Simulation summary

| Compound | Space group | Case | Functional | Remark | Result |
|---|---|---|---|---|---|
| Na2SiSe3 | Cmc2_1 | -1% biaxial strain in the (001) plane | r²SCAN | - | hole effective mass m_h* harmonically averaged over directions 1.050 mₑ; ΔE vs. the undeformed cell 1.008 meV atom⁻¹; mean biaxial stress (tension positive) -0.665 GPa |
| Co2NiAl5 | I4mm | - | r²SCAN | - | a 3.997 Å; unit-cell edge length c 12.36 Å; theoretical density 5.240 g/cm3; mean NN distance 2.477 Å; shortest Co–neighbor distance in the first coordination shell 2.441 Å; maximum distance from Co to its first-shell neighbors 3.124 Å |
| Pt4CuZn3 | I4/mmm | -1.5% biaxial strain in the (110) plane | r²SCAN | - | computed band-gap energy 0.00 eV |
| HfTiVS6 | P312 | - | sX-LDA | - | magnetic moment per atom 0.22 μ_B/atom |
| NaFeAlH6 | P312 | +0.75% biaxial strain in the (0001) plane | r²SCAN | - | conduction-band effective mass 1.09 mₑ |
| In2Cu2Sn3 | I4/mmm | - | PBEsol | - | mean density of states in a window of roughly ±0.2 eV centred on E_F 0.420 states/eV per atom |
| PbCdSTe | R3m | at 1.5 GPa | HSE06 | - | (V − V_0)/V_0 -2.536 % |
| Na3LaAs2 | P-3m1 | - | r2SCAN+D3(BJ) | - | computed E_g (direct) 1.812 eV |
| Ag2Cu4Pt | Imm2 | - | r²SCAN | doubtful: two programs disagree under PBEsol | unit-cell edge length c 19.40 Å |
| CaLaY2Te4 | Imma | Imma order with 62% unlike pairs | HSE06 | - | computed band-gap energy 0.00 eV |
| Mn3P4 | Immm | - | TASK | - | mean density of states in a window of roughly ±0.2 eV centred on E_F 0.531 states/eV per atom; DOS spin polarization near E_F -27.39 %; max. atomic spin moment m_s 4.125 μ_B |
| Cd2InSbO6 | R3 | - | r2SCAN+D3(BJ) | - | hole effective mass m_h* harmonically averaged over directions 2.336 mₑ |
| IrAl8 | I4/mmm | at 5 GPa | PBEsol | - | mean density of states in a window of roughly ±0.2 eV centred on E_F 0.427 states/eV per atom |
| Sr2CaI6 | C2/m | - | r2SCAN0 | - | computed band-gap energy 5.71 eV |
| Ti6C3N2 | C2/m | -3% biaxial strain in the (010) plane | WC | - | computed band-gap energy 0.00 eV |
| Rb2PbTe2 | Ibam | - | PET-OMat-S (machine-learned potential) | - | G_VRH 3.56 GPa; Hill-averaged Young's modulus 9.77 GPa; ν_H 0.372; longitudinal wave speed c_L in a polycrystal 2.011 km/s; speed of sound (shear waves, polycrystal) 0.907 km/s; θ_D from the mean sound velocity 83.44 K |